Calculated properties

[r2SCAN+U] LaTiSi2O7 (C2): electrons per atom (filled shells, Si 3p) = 0.9, band centre from the valence band top (filled shells, Si 3p) = -6.39 eV, electrons per atom (filled shells, O 2p) = 5.0, band centre from the valence band top (filled shells, O 2p) = -4.77 eV
[r2SCAN+rVV10] C20H20N6NiO10 (P-1, no. 2): electrons per atom (filled shells, N 2p) = 3.0, band centre from the valence band top (filled shells, N 2p) = -6.32 eV, electrons per atom (filled shells, H 1s) = 0.6, band centre from the valence band top (filled shells, H 1s) = -7.16 eV
[r2SCAN+rVV10] La6SiP4 (Cmcm): electrons per atom (filled shells, La 5d) = 2.0, electrons per atom (filled shells, La 4f) = 0.1, band centre from the Fermi level (filled shells, La 4f) = -1.86 eV, electrons per atom (filled shells, Si 3p) = 3.1, band centre from the Fermi level (filled shells, Si 3p) = -1.26 eV, electrons per atom (filled shells, P 3p) = 3.8
[r2SCAN+rVV10] C10H9BrN2O3 (P-1, no. 2): electrons per atom (filled shells, C 2p) = 2.6, band centre from the valence band top (filled shells, C 2p) = -5.32 eV, electrons per atom (filled shells, H 1s) = 0.6, band centre from the valence band top (filled shells, H 1s) = -6.07 eV, electrons per atom (filled shells, O 2p) = 4.6, band centre from the valence band top (filled shells, O 2p) = -4.22 eV
[r²SCAN] GaNi4Sc (F-43m, no. 216): electrons per atom (filled shells, Sc 3d) = 2.0, band centre from the Fermi level (filled shells, Sc 3d) = -2.67 eV, electrons per atom (filled shells, Ni 3d) = 8.9, band centre from the Fermi level (filled shells, Ni 3d) = -2.10 eV, electrons per atom (filled shells, Ga 4s) = 1.3, band centre from the Fermi level (filled shells, Ga 4s) = -7.31 eV
[r²SCAN] AlCoFe7Nb3 (P3m1, no. 156): electrons per atom (filled shells, Al 3p) = 2.6, band centre from the Fermi level (filled shells, Al 3p) = -3.62 eV
[r²SCAN] cobalt mercury selenocyanate (I-4, no. 82): electrons per atom (filled shells, N 2p) = 3.8, band centre from the valence band top (filled shells, N 2p) = -4.57 eV, electrons per atom (filled shells, Se 4p) = 4.2, band centre from the valence band top (filled shells, Se 4p) = -2.18 eV
[r²SCAN] Ga2Mn6C (P4/mmm, no. 123): electrons per atom (filled shells, C 2p) = 3.5, band centre from the Fermi level (filled shells, C 2p) = -5.08 eV
[r2SCAN+U] Li4Mn3FeB4O12 (P1, no. 1): electrons per atom (filled shells, Mn 3d) = 5.2, band centre from the valence band top (filled shells, Mn 3d) = -2.58 eV, electrons per atom (filled shells, Fe 3d) = 6.2, band centre from the valence band top (filled shells, Fe 3d) = -3.23 eV, electrons per atom (filled shells, B 2p) = 1.0, band centre from the valence band top (filled shells, B 2p) = -5.91 eV
[r²SCAN] Zn9Rh2Ca (I41/amd, no. 141): electrons per atom (filled shells, Rh 4d) = 8.9, band centre from the Fermi level (filled shells, Rh 4d) = -2.43 eV, electrons per atom (filled shells, Zn 3d) = 10, band centre from the Fermi level (filled shells, Zn 3d) = -7.57 eV
[r²SCAN] GaCoGe (F-43m, no. 216): electrons per atom (filled shells, Ge 4s) = 1.3, band centre from the Fermi level (filled shells, Ge 4s) = -8.98 eV, electrons per atom (filled shells, Ge 4p) = 2.7, band centre from the Fermi level (filled shells, Ge 4p) = -3.95 eV
[r2SCAN+rVV10] CdHgKCl5 (C2/c, no. 15): electrons per atom (filled shells, Cl 3p) = 5.7, band centre from the valence band top (filled shells, Cl 3p) = -1.40 eV
[r²SCAN] MgRhGe4 (I4/mcm): electrons per atom (filled shells, Rh 4d) = 8.4, band centre from the Fermi level (filled shells, Rh 4d) = -3.68 eV, electrons per atom (filled shells, Ge 4s) = 1.6, band centre from the Fermi level (filled shells, Ge 4s) = -8.51 eV, electrons per atom (filled shells, Ge 4p) = 2.7, band centre from the Fermi level (filled shells, Ge 4p) = -3.98 eV
[r²SCAN] Ga9Co2Y3 (Immm, no. 71): electrons per atom (filled shells, Y 4d) = 2.2, band centre from the Fermi level (filled shells, Y 4d) = -2.69 eV, electrons per atom (filled shells, Co 3d) = 7.9, band centre from the Fermi level (filled shells, Co 3d) = -1.85 eV, electrons per atom (filled shells, Ga 4s) = 1.0, band centre from the Fermi level (filled shells, Ga 4s) = -7.23 eV
[r²SCAN] PtPd2Ge2 (Cmc21, no. 36): electrons per atom (filled shells, Pd 4d) = 9.3, band centre from the Fermi level (filled shells, Pd 4d) = -3.55 eV, electrons per atom (filled shells, Pt 5d) = 9.0, band centre from the Fermi level (filled shells, Pt 5d) = -3.56 eV, electrons per atom (filled shells, Ge 4s) = 1.4, band centre from the Fermi level (filled shells, Ge 4s) = -9.31 eV
[r2SCAN+rVV10] CsBa2SnS4Cl (P21/c): electrons per atom (filled shells, Sn 5p) = 2.1, electrons per atom (filled shells, S 3p) = 5.1, band centre from the valence band top (filled shells, S 3p) = -1.15 eV, electrons per atom (filled shells, Cl 3p) = 5.8, band centre from the valence band top (filled shells, Cl 3p) = -2.29 eV
[r²SCAN] SnZnLaCa (F-43m, no. 216): electrons per atom (filled shells, La 5d) = 2.6, band centre from the Fermi level (filled shells, La 5d) = -2.18 eV, electrons per atom (filled shells, La 4f) = 0.2, band centre from the Fermi level (filled shells, La 4f) = -1.08 eV, electrons per atom (filled shells, Zn 3d) = 10, band centre from the Fermi level (filled shells, Zn 3d) = -7.46 eV
[r²SCAN] Na2BaThF8 (C2): electrons per atom (filled shells, Ba 5p) = 5.9, band centre from the valence band top (filled shells, Ba 5p) = -7.97 eV, electrons per atom (filled shells, Th 6d) = 1.1, band centre from the valence band top (filled shells, Th 6d) = -1.93 eV, electrons per atom (filled shells, Th 5f) = 0.5, band centre from the valence band top (filled shells, Th 5f) = -1.08 eV
[r²SCAN] Li2Na3IO6 (C2/m, no. 12): electrons per atom (filled shells, I 5p) = 1.4, band centre from the valence band top (filled shells, I 5p) = -5.51 eV, electrons per atom (filled shells, O 2p) = 5.1, band centre from the valence band top (filled shells, O 2p) = -1.83 eV
[r²SCAN] GaAu6Ba2Si (Fm-3m, no. 225): electrons per atom (filled shells, Ga 4p) = 3.0, band centre from the Fermi level (filled shells, Ga 4p) = -3.29 eV, electrons per atom (filled shells, Si 3p) = 3.3, band centre from the Fermi level (filled shells, Si 3p) = -4.35 eV
[r2SCAN+U+rVV10] Co2K2Cl7 (P21, no. 4): electrons per atom (filled shells, K 3p) = 6.0, band centre from the valence band top (filled shells, K 3p) = -11.52 eV, electrons per atom (filled shells, Co 3d) = 7.2, band centre from the valence band top (filled shells, Co 3d) = -3.26 eV, electrons per atom (filled shells, Cl 3p) = 5.6, band centre from the valence band top (filled shells, Cl 3p) = -1.71 eV
[r²SCAN] BaY2Si3O10 (P21/m): electrons per atom (filled shells, O 2p) = 5.1, band centre from the valence band top (filled shells, O 2p) = -2.27 eV
[r²SCAN] Cr2RhPt (I-4m2): electrons per atom (filled shells, Cr 3d) = 4.9, band centre from the Fermi level (filled shells, Cr 3d) = -1.91 eV, electrons per atom (filled shells, Rh 4d) = 8.3, band centre from the Fermi level (filled shells, Rh 4d) = -2.70 eV, electrons per atom (filled shells, Pt 5d) = 8.9, band centre from the Fermi level (filled shells, Pt 5d) = -3.85 eV
[r²SCAN] In2Au9Ba (R-3m, no. 166): electrons per atom (filled shells, Ba 5p) = 6.0, band centre from the Fermi level (filled shells, Ba 5p) = -13.84 eV, electrons per atom (filled shells, Au 5d) = 9.7, band centre from the Fermi level (filled shells, Au 5d) = -4.57 eV, electrons per atom (filled shells, In 5s) = 1.5, band centre from the Fermi level (filled shells, In 5s) = -4.71 eV
[r2SCAN+rVV10] PtBa6Sb2N (P21/c, no. 14): electrons per atom (filled shells, Sb 5p) = 4.8, band centre from the Fermi level (filled shells, Sb 5p) = -2.22 eV, electrons per atom (filled shells, N 2p) = 4.7, band centre from the Fermi level (filled shells, N 2p) = -2.03 eV
[r²SCAN] Zr3Pd12In (P4/mmm): electrons per atom (filled shells, In 5p) = 1.9, band centre from the Fermi level (filled shells, In 5p) = -3.89 eV
[r²SCAN] Ir2La2Si2B (C2/m, no. 12): electrons per atom (filled shells, Si 3p) = 2.8, band centre from the Fermi level (filled shells, Si 3p) = -3.37 eV, electrons per atom (filled shells, B 2p) = 2.3, band centre from the Fermi level (filled shells, B 2p) = -3.69 eV
[r²SCAN] Y2PdGa2 (C2/m): electrons per atom (filled shells, Ga 4p) = 2.4, band centre from the Fermi level (filled shells, Ga 4p) = -1.99 eV
[r²SCAN] SnPdTe (Pbca, no. 61): electrons per atom (filled shells, Pd 4d) = 9.2, band centre from the Fermi level (filled shells, Pd 4d) = -3.57 eV, electrons per atom (filled shells, Sn 5s) = 1.5, band centre from the Fermi level (filled shells, Sn 5s) = -7.15 eV, electrons per atom (filled shells, Sn 5p) = 2.3, band centre from the Fermi level (filled shells, Sn 5p) = -3.11 eV
[r²SCAN] Pd3NiZr2HfAs4 (Pm, no. 6): electrons per atom (filled shells, Pd 4d) = 9.2, band centre from the Fermi level (filled shells, Pd 4d) = -3.76 eV, electrons per atom (filled shells, As 4s) = 1.5, band centre from the Fermi level (filled shells, As 4s) = -12.12 eV, electrons per atom (filled shells, As 4p) = 3.7, band centre from the Fermi level (filled shells, As 4p) = -4.19 eV
[r2SCAN+U] Pu3NaK2O12 (R-3m, no. 166): electrons per atom (filled shells, O 2p) = 4.4, band centre from the valence band top (filled shells, O 2p) = -2.35 eV
[r2SCAN+rVV10] RhTe6I3 (R-3c, no. 167): electrons per atom (filled shells, I 5p) = 5.3, band centre from the valence band top (filled shells, I 5p) = -1.85 eV